Calculated properties

S2 Se1 Te1 Zn4 (C2, #5) / HSE / volume per atom 23 Å^3/atom
C24H18N6 (P-1, #2), at 1 GPa / HSE06+D3(BJ) / calculated smallest direct gap 0.556 eV
ordered Hf0.5Zr0.5 (P-6m2, #187), +1% biaxial strain in the (0001) plane / LDA / density of states within about 0.2 eV of the Fermi energy 0.990 states/eV per atom / ⟨vF⟩ 2.925 10⁵ m/s / ΔE vs. the undeformed cell 2.316 meV atom⁻¹ / direction-averaged in-plane stress σip (positive for tension) 1.796 GPa
K2HgSiTe4 (I-42m) / GGA-PBEsol / lowest q = 0 optical phonon frequency ν_opt (minus sign if imaginary) 27.81 cm⁻¹
Ag2 As1 Pd2 Sb1 (P4mm, #99) / GGA-PBEsol / calculated electronic band gap 0.0 eV
Cu1 Ga1 Ni2 (P4/mmm, #123) / PET-OMat-S (machine-learned potential) / GH 72.60 GPa / Hill-averaged Young's modulus 190.1 GPa / elastic stiffness coefficient c11 242.6 GPa / elastic stiffness coefficient c12 112.8 GPa / elastic stiffness coefficient c13 143.6 GPa / elastic stiffness coefficient c33 210.8 GPa
Co1 Ge2 Ir3 (P-6m2, #187), at 8 GPa / GGA-PBEsol / calculated electronic band gap 0.0 eV
Cr1 Fe1 O6 Sr4 (C2/m, #12) / vdW-DF2 (remark: doubtful) / volume per atom 16 Å^3/atom